First-principles data

| compound | symmetry | theory | spin-splitting energy ΔE (VB) [meV] | VB spin-splitting coefficient α [eV Å] | conduction-band spin splitting [meV] | conduction-band spin-splitting coefficient α [eV Å] |
|---|---|---|---|---|---|---|
| (NH₄)₂Ge₇O₁₅ | C2/c | r2SCAN+SOC | 0.00 | 0.00 | 0.00 | 0.00 |
| BaCdAsF | P4/nmm | r2SCAN+SOC | 0.00 | 0.00 | 0.00 | 0.00 |